ordered Hf0.5Zr0.5C [#123], dilute Pd impurity; DFT-r2SCAN; heat of solution of palladium on the carbon sublattice: 2.47 eV; solution energy of Pd on the C site at saturation: 3.36 eV; relaxation volume of Pd on the C site: 15.1 Å^3